DFT results

According to PBEsol ΔSCF on r²SCAN+rVV10 geometries, a Br atom (bonded to Hf, and to Zr of the surface; accepting an H bond from O; one of 2 alike) of intact adsorbed HfBr4 on monoclinic ZrO2(-111) hydroxylated to 4.5 bridged OH groups/nm² (surface coverage 0.75 nm⁻²) (remark: not checked against measurements; a bond of the surface opens) has a Br 3d5/2 XPS chemical shift referenced to the Br atom bonded to Hf in the free HfBr4 molecule of -2.42 eV.
At the PBEsol ΔSCF on r²SCAN+rVV10 geometries level, a Br atom (bonded to 2 Hf of the surface) of reacted Br2 (split into Br (on Hf) and Br (on O)) on HfO2(-111) (monoclinic, clean surface) (surface coverage 0.76 nm⁻²) (remark: not checked against measurements; other products may be lower) shows a Br 3d5/2 core-level shift (CLS) from Br bonded to Br in the free Br2 molecule of -3.69 eV.